Calculated properties

Formula  Case  Theory  Remark  Core-level Ru 3d5/2 binding energy (from the Fermi level, calibrated to one measured line) [eV]  Core-level Ru 3d5/2 binding-energy shift (relative to the substrate's own line) [eV]
(2×2)-O/Ru(0001) (0.25 ML, hcp hollow)  surface Ru atom (bonded to O and 9 Ru, and to 2 C and Ru of the adsorbate; 1.0 Å below the adsorbate-free surface's top heavy atom; one of 3 alike) beside intact adsorbed tricarbonyl(2,3-dimethylbutadiene)ruthenium, adsorption density 0.99 nm⁻²  PBEsol ΔSCF on r2SCAN+rVV10 geometries  its lab check passed, but had no case like this; at best metastable, as a reacted form is lower  280.20  0.21